Simulation summary

Task: estimate the LDA result for KClF2 in R-3m, #166.
Answer: mean electronic dielectric constant ε_∞ 2.111, n_∞ (orientational average) 1.453 and linear birefringence (e-ray index minus o-ray index) 0.263

Q: What does PBEsol give for Ba2Hf3S8 in C2/m, #12?
A: The mean electronic dielectric constant ε_∞ is 6.540 and the n_∞ (orientational average) is 2.557.

Task: estimate the HSE06 result for Cu3Co in R-3m, #166.
Answer: magnetization M 0.49 μB/atom

Q: What does HSE06 give for VRuCoSi3 in R3m, #160?
A: The C33 is 328.2 GPa, the C44 is 90.37 GPa, the Poisson's ratio ν_H in the Hill approximation is 0.364, the longitudinal wave speed c_L in a polycrystal is 6.797 km s⁻¹, the transverse wave speed c_T in a polycrystalline solid is 3.141 km s⁻¹ and the Θ_D (elastic) is 439.1 K.

Task: estimate the r2SCAN result for TiNbRu3Ag in Amm2.
Answer: computed E_g 0.00 eV

Q: What does HSE06 give for Mg3ZnO4 in Pmm2 (at 12 GPa)?
A: The computed smallest valence-to-conduction band gap at the same k-point is 4.979 eV.

Task: estimate the r2SCAN+D4 result for potassium aurate in Cmcm, #63 (-0.75% biaxial strain parallel to (001)).
Answer: computed smallest valence-to-conduction band gap at the same k-point 2.268 eV

Task: estimate the LDA result for LiGaTe2 in P3m1.
Answer: computed E_g 0.00 eV
In experiments on LiGaTe2 (chalcopyrite, I-42d), the band gap is 2.31 eV.

Q: What does HSE12s give for CuSn2GaO4 in C2/m, #12 (under uniaxial strain of +3% in the [001] direction)?
A: The softest optical mode frequency at q = 0 (negative if unstable) is 77.97 cm^-1.

Task: estimate the r2SCAN result for Nb2NiRh3Al6 in I4mm, #107.
Answer: atomic volume 14.1 Å^3/atom

Q: What does rVV10 give for MoSnS2Se2 in P-6m2, #187 (remark: doubtful: it relaxed to a cell whose proportions differ from the given one's by over 8%)?
A: The incompressibility is 44 GPa.

Q: What does PET-OMat-S (machine-learned potential) give for Ti2V4CN5 in P3m1, #156?
A: The incompressibility is 310 GPa.

Task: estimate the PBEsol result for CaBiO3 in R3, #146.
Answer: C13 64.16 GPa, C33 117.6 GPa, C44 48.44 GPa, Poisson's ratio ν_H in the Hill approximation 0.308, longitudinal wave speed c_L in a polycrystal 4.815 km s⁻¹ and transverse wave speed c_T in a polycrystalline solid 2.537 km s⁻¹

Q: What does PBEsol give for Mg2HfZrRh4 in P4/mmm?
A: The atomic volume is 15.7 Å^3/atom.

Task: estimate the LDA+SOC result for ZrCo4Sn in F-43m.
Answer: magnetization M 0.45 μB/atom

Q: What does PET-MAD-S 1.6 (machine-learned potential) give for SrCa2SSe2 in Immm?
A: The atomic volume is 26.7 Å^3/atom.

Q: What does r2SCAN give for B7NP6 in R3?
A: The softest optical mode frequency at q = 0 (negative if unstable) is 315.1 cm^-1, the mean electronic dielectric constant ε_∞ is 8.628, the n_∞ (orientational average) is 2.937 and the linear birefringence (e-ray index minus o-ray index) is 0.008.

Task: estimate the HSE06 result for La2InFeO6 in R-3, #148 (remark: not the ground state).
Answer: ΔH_f -2.62 eV atom⁻¹

Q: What does PBEsol give for molybdenum trisulfide in Imma, #74?
A: The atomic volume is 18.6 Å^3/atom.

Task: estimate the LDA result for CdZn2Se3 in P3m1 (at 4.5 GPa).
Answer: atomic volume 22.2 Å^3/atom

Q: What does optB86b-vdW give for AuIn3Sb2Te2 in P-4m2?
A: The ΔH_f is -0.09 eV atom⁻¹.

Q: What does BEEF-vdW give for SrIn3 in R-3m, #166 (remark: doubtful: it relaxed to a cell whose proportions differ from the given one's by over 8%)?
A: The atomic volume is 32.3 Å^3/atom.

Task: estimate the r2SCAN result for YOsGe3 in I4mm.
Answer: electronic DOS in a window of about ±0.2 eV centered on the Fermi energy 0.340 states/eV per atom

Q: What does r2SCAN give for CaMg2Se3 in Immm, #71 (remark: doubtful)?
A: The electron effective mass is 0.46 m0.